Calculated properties

* amorphous Ga-Zn-O with Ga:Zn = 1:1, Zn atom (bonded to 4 O; 3.72 Å from the defect) at an O vacancy holding two H (charge 0; as two H on metals; the missing O was bonded to 2 Ga and 2 Zn; nearest metals Ga at 1.9 Å, Zn at 2.3 Å, Zn at 2.7 Å, Zn at 3.0 Å and Ga at 3.0 Å): r2SCAN (remark: not checked against measurements; a learned potential made the glass; with the core hole its sign may differ) initial-state zinc 1s core-electron binding energy minus its mean value in the film without defects -0.86 eV, initial-state ΔBE(Zn 1s) vs. the same atom without the defect -0.12 eV
* gas-phase reaction BiI → Bi + I: a collision-limit estimate on ωB97M(2)//PBE0-D3(BJ) (remark: not checked against measurements; spin-orbit coupling is treated only roughly) common logarithm of an upper bound on the high-pressure-limit rate constant in s⁻¹ at 200 °C -7.1, common logarithm of an upper bound on the high-pressure-limit rate constant in s⁻¹ at 300 °C -3.4, common logarithm of an upper bound on the high-pressure-limit rate constant in s⁻¹ at 400 °C -0.7
* the gas-phase reaction Ga(iPrCp) → Ga + iPrCp: CCSD(T)//PBE0-D3(BJ) (remark: not checked against measurements) DH_298 (bond dissociation enthalpy) 348.8 kJ mol⁻¹
* Si-I, O interstitial next to Al at a substitutional site, charge -1: r2SCAN (remark: such values missed their lab check; one k-point can split like atoms by about 0.3 eV; the frozen core may make Si's shifts 10 to 20% too large) initial-state Si 2p core-level shift (CLS) in binding energy vs. pristine bulk, mean over 2 atoms 4.1 Å from the defect centre -0.19 eV, Si 2p binding energy shift relative to defect-free bulk in the initial-state approximation (single atom 4.2 Å from the defect centre) -0.43 eV, initial-state Si 2p core-level shift (CLS) in binding energy vs. pristine bulk, mean over 2 atoms 4.3 Å from the defect centre -0.33 eV
* reaction Ru(EtCp)(dmpd)* + O* → Ru(cyclo[C(CHCH3)CHCHCHCH])(dmpd)* + OH* on Ru(10-11), dmpd: 2,4-dimethylpentadienyl: RPBE//rev-vdW-DF2 activation barrier with respect to the separately adsorbed reactants 1.28 eV
* KZrS₂ (potassium zirconium sulfide) in R3̄m, No. 166, r2SCAN structure: PBEsol + Boltzmann transport with a constant mean free path (remark: not checked against measurements; the lattice has imaginary phonons at 295 K in one or more functionals) transverse ordinary magnetoresistance Δρ/ρ0 (three-axis mean, B × mean free path = 100 T·nm) 0.28 %, transverse ordinary magnetoresistance Δρ/ρ0 (three-axis mean, B × mean free path = 1000 T·nm) 19 %, longitudinal orbital magnetoresistance Δρ/ρ at Bℓ = 100 T nm, averaged over three axes 0.089 %, longitudinal orbital magnetoresistance Δρ/ρ at Bℓ = 1000 T nm, averaged over three axes 6.6 %
* CH₃F adsorbed on C54-TiSi₂(111) with Si termination: rev-vdW-DF2 d_C–H of the adsorbed species 1.10 Å, d_C–F of the adsorbed species 1.40 Å
* t-HfO₂:Lu (P42/nmc) with 12.5% Lu on the cation sublattice and 3.12% charge-compensating V_O on the O sublattice, stress-free, one quasi-random Hf28Lu4O62 cell: r2SCAN+rVV10 (remark: this method missed its lab check; the tetragonal cell is distorted, and is tetragonal only on average) one third of the trace of the static dielectric tensor at fixed strain 36.0, smallest eigenvalue of the static εr tensor at zero strain change 21.7, intermediate principal value of the clamped static dielectric tensor 35.1, maximum principal static dielectric constant, strain-clamped 51.0
* β-Ga2O3 in C2/m, interstitial Ti: r2SCAN with HSE06 band edges (remark: a lower state may be missing; a further charge may be stable) most positive stable charge state 4 e, q_min (lowest stable charge state) 0.00 e
* La3Ga4Cl in I4/mcm, r2SCAN structure: PBEsol + Boltzmann transport with a constant relaxation time (remark: the same calculation in r2SCAN missed its lab check on Hall coefficients for a constant mean free path; the mean Hall coefficient's sign depends on the scattering that is assumed) ordinary Hall effect (OHE) coefficient in a weak a-axis magnetic field at 295 K (negative for electrons) -0.739 ×10⁻¹⁰ m³/C, ordinary weak-field Hall coefficient at 295 K with the field along the c axis (negative for electron-like carriers) 16.7 ×10⁻¹⁰ m³/C, ordinary Hall coefficient R0 in the weak-field limit at 295 K, averaged over directions (negative for electron-like carriers) 5.07 ×10⁻¹⁰ m³/C
* bare Mo(110), Mo(CO)6 adsorbed on a full inhibitor layer of trimethoxy(propyl)silane (bound by Si(nPr)(OMe)3 → SiC5H13O2* + CH2O* + ½ H2; 2.0 per nm²), less one molecule per cell,, 1.54 nm² cell: transition-state theory on rev-vdW-DF2//r2SCAN+rVV10 (remark: not checked against measurements; the adsorbed molecule has taken so much charge that it has all but reacted; the inhibitors move aside, over an unknown barrier; with estimated vibrations) Arrhenius activation energy Ea,des for desorption of the intact molecule, T = 250 °C 5.07 eV, lg(k_des/s⁻¹), molecular desorption, T = 150 °C -39.8, lg(k_des/s⁻¹), molecular desorption, T = 250 °C -28.3, lg(k_des/s⁻¹), molecular desorption, T = 350 °C -20.5
* alpha-quartz O₂Si in P3₂21, No. 154, O-site N, with the pure elements as reservoirs: HSE06 (remark: not checked against measurements) defect formation energy at mid-gap 5.21 eV, stable charge state q at midgap EF -1 e, formation energy in the +1 charge state with the Fermi level at the valence band maximum 4.06 eV, formation energy in the 0 charge state with the Fermi level at the valence band maximum 5.39 eV, formation energy in the -1 charge state with the Fermi level at the valence band maximum 9.12 eV